Task: estimate the HSE result for BaCa$_2$O$_3$ in Immm (with the lattice vectors of BaSr$_2$O$_3$).
Answer: calculated direct band gap 4.006 eV